Computed values

Crystal; Symmetry; Case; Theory; Remark; Result
NbIr4Al5; P4/mmm; Cd substituting for Al (site 3 of 3), 1 in 20; DFT (r2SCAN); -; density of states within about 0.4 eV of the Fermi level 0.227 states/eV per atom
Ta5MoMn2Ga4C4; P3m1, no. 156; pair arrangement: intermediate; DFT (PBEsol); -; "lattice constant a 6.103 Å; lattice constant c 12.97 Å; shortest distance between the two Mo atoms 4.272 Å"
Ta2InSe2S2; Imm2, no. 44; (100) facet, 6.8 Å slab; r2SCAN+SOC; doubtful: the gap is so narrow that the bands may be crossed or inverted; calculated band gap 0.04 eV
Rb2Se2O7; C2/c; Cl substituting for O (site 1 of 4), 1 in 28; DFT (LDA); -; "net spin moment of the cell 1 μB; largest spin moment on one atom 0.158 μB"
Ba2SrTiAl2O9; P-3m1, no. 164; -; DFT (r2SCAN); -; formation energy -3.04 eV per atom
BaZn3Ga4; P4/mmm, no. 123; Ge replacing Ga (Ge_Ga), 1/16 substitution; PET-OMat-S (machine-learned potential); -; substitution energy 0.07 eV
Cr3Ge; Pm-3n; Pb substituting for Cr, 1 in 24; DFT (PBEsol); -; substitution energy 5.26 eV
Ti2CrCo; P4/mmm, no. 123; (110) facet, 8.4 Å slab; MACE-MPA-0 (machine-learned potential); -; surface energy 2.00 J/m²
Sr4Mg5La; P4/mmm, no. 123; (110) facet, 8.6 Å slab; DFT (r2SCAN); -; density of states within about 0.2 eV of the Fermi level 1.055 states/eV per atom
Sr6IrRh; Amm2, no. 38; neutral interstitial C atom (C_i), 24-atom supercell; DFT (PBEsol); -; density of states within about 0.4 eV of the Fermi level 0.668 states/eV per atom
Ca2IrO4; Cmmm; neutral Ir-on-Ca antisite, 28-atom cell, from the pure elements; SevenNet-0 (machine-learned potential); -; formation energy 6.31 eV
ZrNbNO3; P21, no. 4; In replacing Zr (In_Zr), 1/4 substitution; DFT (PBEsol); -; "net spin moment of the cell 1 μB; largest spin moment on one atom 0.507 μB"
TaNb2Co9; -; (0001) surface slab, ca. 12 Å thick, in the ordered crystal's own setting; DFT (r2SCAN); -; net magnetic moment 0.52 μB per atom
NaO; Cmce, no. 64; (110) facet, 10.7 Å slab; hybrid DFT (HSE06); -; ionization potential 4.18 eV
Pd8In; I4/mmm, no. 139; -; AM05; -; calculated band gap 0.00 eV
Ir3Se2Te4; C2/m; -; SevenNet-l3i5 (machine-learned potential); without LO-TO splitting; highest zone-center phonon frequency 202 cm⁻¹